First-principles data

compound  symmetry  theory  spectral width of the hyperbolic regime [eV]  mean imaginary dielectric constant ε₂ due to interband transitions at wavelengths of 800 to 2500 nm
Zr4CN3  R-3m  DFT-r2SCAN  0.00  16